Computed values

| Crystal | Symmetry | Case | Functional | Result |
|---|---|---|---|---|
| Li2Sr2GaAlN4 | P-1 | - | r2SCAN | volume 12.9 Å³/atom |
| BaHgS2 | Pa-3, #205 | neutral Hg vacancy (V_Hg) | r2SCAN+rVV10 | change of the net moment by a vacancy 2 μB |